First-principles data

* low-density amorphous InGaZnO₄ (5.24 g/cm³), O atom (neighbours Ga at 1.83 Å (which has 4 O), Ga at 1.86 Å (5 O), Zn at 1.95 Å (3 O)), melt-quench model no. 3, without defects, 1 eV smearing, energy calibration from the experimental ZnO peak position: r²SCAN with a full core hole (remark: such values missed their lab check; a learned potential made the glass) onset of the O K-edge absorption (where the cross-section reaches 0.25 Mb) 532.46 eV, centroid of the O K-edge absorption (over 528 to 548 eV) 538.89 eV, peak energy of the O K-edge absorption (the only peak) 536.8 eV